With LAK on r2SCAN geometries, we obtain for a Ga atom (bonded to 4 O; 3.59 Å from the defect) at an O vacancy (charge 0; the missing O was bonded to 3 In and 1 Zn; nearest metals Zn at 1.6 Å, In at 1.6 Å, In at 2.3 Å, In at 2.5 Å and Ga at 3.6 Å) in amorphous InGaZnO<sub>4</sub> (remark: such values missed their lab check; a learned potential made the glass) a quadrupole coupling C_Q of ⁷¹Ga of -12.1 MHz.